First-principles data

formula; case; method; remark; energy of the parent bulk crystal relative to the bulk monoclinic (P21/c) phase [meV per cation]
free-standing (111) slab of polar orthorhombic (Pca21) Hf0.5Zr0.5O2 with 2 cation layers; P ∥ c, alternating Hf/Zr planes, 4 H2O(ads)/45 Å² on each face; r2SCAN on r2SCAN+rVV10 geometries; not checked against measurements; 54.6
free-standing (110) slab of polar orthorhombic (Pca21) HfO2 with 3 cation layers; polar axis along c, clean surfaces; one-shot HSE06 on r2SCAN+rVV10 orbitals and geometries; not checked against measurements; 71.9
cubic ZrO2 (111) slab model (space group P-43m, 5 cation layers, no substrate); after adsorption of 4 H2O per 45 Å² on each of the two surfaces; LDA on r2SCAN+rVV10 geometries; not checked against measurements; 65.1